Simulation summary

| Crystal | Symmetry | Case | Functional | Lowest ω_opt(Γ) (< 0 if imaginary) [cm^-1] |
|---|---|---|---|---|
| ordered InSe0.75S0.25 | R3m | at 1.5 GPa | HSE06+D3(BJ) | 28.22 |